First-principles data

compound, symmetry, system, functional, remark, mean electron mass [m_e]
Sr2VInAl2S8, P-42m, -, HISS, doubtful, 7.29
gold(I) iodide (AuI), C2/m, "two-dimensional crystal, 4-layer-thick film", rVV10, doubtful, 1.03
MgHgZnTe3, Cm, -, r2SCAN+D4, -, 0.11
YHBrI, P-3m1, "sheet, 2 layers", HSE06+D3, -, 1.26
FeSeS, P21/c, -, DFT-PBEsol, -, 1.42
K2MgZrSe3S, Pm, -, DFT-PBEsol, -, 0.53
CoI3, C2/m, "two-dimensional crystal, 3-layer-thick film", DFT-HSE06, doubtful, 3.73
Ba8As4SeS, F-43m, -, DFT-PBEsol, -, 0.39
InAl4N4Sb, I-4, -, DFT-HSE06, doubtful, 0.31
Cs3InBr4, I4/mmm, -, DFT-PBEsol, -, 0.62
Ba2SrMg3O6, C2, -, mBEEF, -, 0.46
CsRbOsO4, I-4, -, DFT-PBEsol, -, 2.91